the first-order saddle point on the gas-phase protolysis pathway from SiF2I2 + HI to SiFI3 + HF (singlet PES) was studied in ωB97X-D3(BJ), where its H-F distance (forming bond) equals 1.05 Å and its H-F Mayer bond order (forming bond) equals 0.60.